Relaxed structures from a DFT study of Re on Zn's site in ZnO (P63mc)

They can include metastable forms and reference structures, such as a clean host or a free molecule. Learned potentials proposed many of the starting structures, and made any amorphous part.

A periodic cell (O150ReZn149, charge +2, net moment 3 μB), relaxed in HSEsol:
300
Lattice="16.0773 0 0 -8.0386 13.9233 0 0 0 15.5023" pbc="T T T"
Zn 3.21 1.873 0.041
Zn 12.783 1.902 0.008
Zn 1.593 4.647 0.004
Zn -1.628 4.65 0.001
Zn -3.2 7.386 0.003
Zn -1.579 10.193 0.006
Zn 4.811 10.22 0.004
Zn 8.021 10.206 0.041
Zn 0.042 13.001 0.003
Zn 3.197 13.008 0.001
Zn -0.144 1.921 0.075
Zn -4.776 10.036 0.086
Zn -3.041 13.041 0.086
Zn 6.302 13.087 0.075
O -6.361 12.955 1.715
O -0.019 1.844 2.011
O 3.2 1.837 1.98
O 6.417 1.858 1.957
O 9.63 1.864 1.956
O 12.84 1.869 1.967
O -1.612 4.632 1.963
O 1.601 4.632 1.963
O 4.808 4.637 1.956
O 8.024 4.649 1.954
O 11.24 4.651 1.956
O -3.214 7.418 1.963
O 0.001 7.419 1.958
O 3.215 7.426 1.957
O 6.427 7.44 1.956
O 9.638 7.437 1.957
O -4.812 10.188 2.011
O -1.602 10.207 1.967
O 1.614 10.212 1.958
O 4.828 10.221 1.963
O 8.048 10.233 1.98
O -3.191 12.997 2.011
O 0.007 12.997 1.963
O 3.221 13.003 1.963
O 6.432 13.017 2.011
Zn 1.594 0.906 2.561
Zn 4.829 0.942 2.617
Zn 8.03 0.933 2.584
Zn 11.231 0.936 2.588
Zn 14.425 0.954 2.632
Zn -0.005 3.725 2.606
Zn 3.207 3.717 2.592
Zn 6.423 3.719 2.581
Zn 9.632 3.721 2.578
Zn 12.843 3.729 2.588
Zn -1.602 6.491 2.585
Zn 1.611 6.496 2.581
Zn 4.822 6.498 2.578
Zn 8.029 6.501 2.581
Zn 11.246 6.502 2.584
Zn -3.181 9.257 2.615
Zn 0.015 9.273 2.581
Zn 3.218 9.28 2.581
Zn 6.423 9.287 2.592
Zn 9.637 9.27 2.617
Zn -4.782 12.043 2.597
Zn -1.569 12.049 2.615
Zn 1.616 12.065 2.585
Zn 4.81 12.065 2.606
Zn 8.051 12.089 2.561
O 1.605 0.89 4.524
O 8.031 0.929 4.545
O 11.247 0.931 4.548
O 6.425 3.713 4.542
O 9.639 3.717 4.54
O 12.855 3.718 4.548
O -1.605 6.493 4.546
O 1.611 6.493 4.543
O 4.825 6.496 4.541
O 8.035 6.503 4.542
O 11.25 6.503 4.545
O 0.007 9.278 4.543
O 3.22 9.281 4.543
O 1.612 12.066 4.546
O 8.07 12.088 4.524
O 4.82 0.927 4.568
O 14.459 0.934 4.58
O 0.002 3.709 4.562
O 3.21 3.705 4.55
O -3.206 9.279 4.568
O 6.434 9.29 4.55
O 9.646 9.285 4.568
O -4.834 12.073 4.55
O -1.601 12.06 4.568
O 4.827 12.066 4.562
Zn 0.003 1.854 5.158
Zn 3.207 1.854 5.158
Zn 6.435 1.864 5.173
Zn 9.638 1.863 5.163
Zn 12.842 1.868 5.178
Zn -1.613 4.639 5.17
Zn 1.609 4.646 5.174
Zn 4.82 4.643 5.165
Zn 8.032 4.645 5.161
Zn 11.244 4.644 5.163
Zn -3.214 7.412 5.171
Zn 0.004 7.421 5.164
Zn 3.217 7.425 5.162
Zn 6.428 7.427 5.165
Zn 9.641 7.418 5.173
Zn -4.816 10.2 5.169
Zn -1.59 10.2 5.18
Zn 1.613 10.209 5.164
Zn 4.819 10.207 5.174
Zn 8.036 10.219 5.158
Zn -6.423 12.99 5.231
Zn -3.203 12.994 5.169
Zn 0.013 13 5.171
Zn 3.214 13 5.17
Zn 6.434 12.994 5.158
O -0.002 1.856 7.129
O 3.217 1.858 7.128
O 6.431 1.859 7.136
O 9.641 1.861 7.126
O 12.854 1.861 7.139
O -1.611 4.637 7.132
O 1.609 4.637 7.137
O 4.822 4.641 7.129
O 8.034 4.644 7.125
O 11.248 4.643 7.126
O -3.215 7.415 7.133
O 0.003 7.422 7.127
O 3.216 7.425 7.126
O 6.43 7.427 7.129
O 9.643 7.424 7.136
O -4.817 10.198 7.139
O -1.6 10.206 7.141
O 1.612 10.209 7.127
O 4.827 10.211 7.137
O 8.038 10.208 7.128
O -3.202 12.996 7.139
O 0.009 13 7.133
O 3.217 13 7.132
O 6.429 12.997 7.129
O -6.423 12.99 7.225
Zn 4.83 0.936 7.745
Zn 8.041 0.932 7.748
Zn 11.243 0.932 7.747
Zn 14.457 0.935 7.739
Zn 1.607 0.98 7.732
Zn -0.005 3.722 7.745
Zn 6.431 3.718 7.748
Zn 9.641 3.716 7.743
Zn 12.852 3.72 7.747
Zn -1.602 6.494 7.745
Zn 1.611 6.499 7.746
Zn 4.822 6.498 7.744
Zn 8.034 6.494 7.748
Zn 11.252 6.493 7.748
Zn -3.198 9.263 7.745
Zn 0.013 9.275 7.748
Zn 3.216 9.278 7.746
Zn 9.643 9.272 7.745
Zn -4.767 12.034 7.732
Zn 7.993 12.041 7.732
Zn -1.583 12.061 7.745
Zn 1.614 12.063 7.745
Zn 4.812 12.067 7.745
Zn 3.22 3.722 7.751
Zn 6.425 9.273 7.751
O 1.607 0.94 9.745
O 4.817 0.93 9.718
O 8.033 0.929 9.714
O 11.247 0.93 9.713
O 14.465 0.93 9.712
O 0 3.708 9.715
O 3.213 3.707 9.721
O 6.425 3.714 9.714
O 9.64 3.716 9.709
O 12.856 3.718 9.713
O -1.6 6.492 9.71
O 1.612 6.493 9.712
O 4.822 6.498 9.711
O 8.034 6.501 9.714
O 11.251 6.501 9.714
O -3.2 9.271 9.713
O 0.011 9.276 9.713
O 3.222 9.28 9.712
O 6.435 9.287 9.721
O 9.642 9.287 9.718
O -1.591 12.059 9.713
O 1.616 12.062 9.71
O 4.827 12.069 9.715
O 8.028 12.061 9.745
O -4.794 12.05 9.752
Zn -6.419 12.988 9.914
Zn -0.029 1.872 10.334
Zn 3.235 1.872 10.347
Zn 6.437 1.864 10.329
Zn 9.641 1.863 10.326
Zn 12.846 1.865 10.322
Zn -1.613 4.641 10.324
Zn 1.605 4.644 10.329
Zn 4.823 4.647 10.327
Zn 8.035 4.643 10.326
Zn 11.245 4.642 10.327
Zn -3.208 7.407 10.323
Zn 0.006 7.421 10.327
Zn 3.215 7.426 10.327
Zn 6.425 7.423 10.327
Zn 9.642 7.416 10.329
Zn -4.809 10.158 10.319
Zn -1.59 10.2 10.326
Zn 1.615 10.207 10.327
Zn 4.819 10.211 10.329
Zn 8.035 10.186 10.347
Zn -3.163 13.008 10.319
Zn 0.02 12.997 10.323
Zn 3.213 13 10.324
Zn 6.403 13.012 10.334
O -0.01 1.838 12.308
O 3.2 1.833 12.326
O 6.419 1.857 12.299
O 9.634 1.866 12.293
O 12.846 1.866 12.29
O -1.613 4.627 12.291
O 1.601 4.627 12.298
O 4.813 4.638 12.296
O 8.028 4.647 12.292
O 11.239 4.647 12.293
O -3.211 7.401 12.289
O 0.004 7.418 12.293
O 3.216 7.425 12.293
O 6.428 7.436 12.296
O 9.639 7.435 12.299
O -4.804 10.164 12.296
O -1.599 10.205 12.297
O 1.616 10.211 12.293
O 4.832 10.223 12.298
O 8.051 10.235 12.326
O -3.166 13.001 12.296
O 0.023 13.003 12.289
O 3.225 13.006 12.291
O 6.442 13.013 12.308
Zn -4.651 11.967 12.849
Zn 4.835 0.933 12.927
Zn 8.037 0.934 12.91
Zn 11.236 0.938 12.909
Zn 1.586 1.002 12.928
Zn 14.43 0.951 12.93
Zn -0.012 3.722 12.916
Zn 3.214 3.725 12.915
Zn 6.428 3.719 12.909
Zn 9.635 3.719 12.911
Zn 12.844 3.724 12.909
Zn -1.597 6.483 12.906
Zn 1.612 6.494 12.909
Zn 4.821 6.499 12.91
Zn 8.031 6.497 12.909
Zn 11.248 6.496 12.91
Zn -3.172 9.235 12.913
Zn 0.019 9.271 12.909
Zn 3.22 9.28 12.909
Zn 6.42 9.277 12.915
Zn 9.648 9.269 12.927
Zn 7.964 12.049 12.928
Zn -1.545 12.052 12.913
Zn 1.625 12.065 12.906
Zn 4.809 12.072 12.916
O -6.336 12.94 13.122
O 4.781 0.916 14.896
O 8.009 0.928 14.878
O 11.217 0.935 14.875
O 14.397 0.97 14.889
O -0.015 3.716 14.881
O 3.19 3.685 14.882
O 6.409 3.717 14.874
O 9.624 3.726 14.876
O 12.837 3.741 14.875
O -1.596 6.491 14.871
O 1.614 6.489 14.874
O 4.821 6.499 14.875
O 8.024 6.514 14.874
O 11.239 6.523 14.878
O -3.181 9.251 14.878
O 0.015 9.273 14.874
O 3.226 9.281 14.874
O 6.442 9.318 14.882
O 9.636 9.325 14.896
O -1.563 12.052 14.878
O 1.619 12.059 14.871
O 4.813 12.078 14.881
O 1.458 0.909 14.995
O -4.641 11.961 14.981
O 7.98 12.206 14.995
Re -6.272 12.903 15.193
Zn 6.421 1.876 15.5
Zn 9.614 1.872 15.496
Zn 4.805 4.647 15.497
Zn 8.017 4.653 15.494
Zn 11.224 4.661 15.496
Zn 0.009 7.42 15.497
Zn 3.212 7.427 15.497
Zn 6.417 7.439 15.497
Zn 9.624 7.424 15.5
Zn 1.618 10.205 15.497
